Computed values

Calculations on Th<sub>2</sub>N<sub>2</sub>Te (I4/mmm) with DFT-r2SCAN yield an enthalpy of formation of -2.08 eV atom⁻¹.
With r2SCAN+rVV10, we obtain for TlSc<sub>3</sub>O (Pm-3m) a density of 6.84 g cm⁻³, a formation energy ΔE<sub>cp</sub> relative to the most competing phases of -24 meV/atom, a cohesion energy of 5.15 eV atom⁻¹ and a DOS at the Fermi level of 0.60 per eV per atom.
With DFT-r2SCAN, we obtain for Co<sub>2</sub>Ta<sub>4</sub>C(110) (Fd-3m) a surface formation energy of 3.15 J m⁻².
With DFT-r2SCAN, we obtain for Sc<sub>2</sub>Br<sub>2</sub>Cl (C2/m) an enthalpy of formation of -1.76 eV atom⁻¹.
Calculations on ordered In<sub>0.5</sub>Al<sub>0.5</sub>Sb(112) (P-4m2) with r2SCAN+rVV10 yield a valence band maximum below the vacuum level of 4.96 eV.
Calculations on Al2CuAgTe4 (#82) with DFT-r2SCAN yield a density of 5.26 g cm⁻³, a formation energy ΔE<sub>cp</sub> relative to the most competing phases of 7 meV/atom and a cohesion energy of 3.30 eV atom⁻¹.
With DFT-HSE06, we obtain for wurtz-kesterite ZnAg<sub>2</sub>SiS<sub>4</sub> a high-frequency relative permittivity of 5.37, a lowest zone-centre optical mode frequency of 37 cm⁻¹ and a maximum zone-center phonon frequency with LO-TO splitting of 543 cm⁻¹.
With DFT-r2SCAN, we obtain for Th<sub>2</sub>N<sub>2</sub>Se (P-3m1) a density of 9.32 g cm⁻³, a formation energy ΔE<sub>cp</sub> relative to the most competing phases of -305 meV/atom and a cohesion energy of 7.00 eV atom⁻¹. Experiment gives it a density of 9.43 g/cm³ (Ce2O2S type, X-ray density, X-ray diffraction).